Simulation summary

When monoclinic LiGaSTe (space group Cc) is calculated with PBEsol (remark: doubtful), the hole effective mass mh* harmonically averaged over directions is 0.478 m_0.
When trigonal CaMg5As4 (space group P-3m1) (-1.5% equibiaxial strain in (10-10)) is calculated with HSE12, the calculated VBM–CBM gap is 1.76 eV.